* C2Sc3Y3 (space group #5): DFT-r2SCAN transverse acoustic velocity vT in polycrystalline form 3.136 km/s, ΘD (elastic) 366.7 K
* ordered AgCd2In0.5Ga0.5Se4 (space group #38): PET-OMat-S (machine-learned potential) transverse acoustic velocity vT in polycrystalline form 1.698 km/s, ΘD (elastic) 185.6 K